| Formula | Case | Method | Remark | Charge state stable for all Fermi levels in the Si band gap [e] |
|---|---|---|---|---|
| an O vacancy near the interface of SiO2 on Si(111) | 2.5 Å into the amorphous SiO2 from interface 2, at a site bonded to 2 Si | HISS | one site in one model; shallow levels aren't counted | 0.00 |